Computed values

- Sn3P4 [P-43m]: r2SCAN meta-GGA G_Hill 32.04 GPa, Young's modulus (Voigt–Reuss–Hill average) 78.68 GPa, elastic stiffness c11 76.73 GPa, elastic stiffness c12 33.94 GPa, elastic stiffness c44 42.00 GPa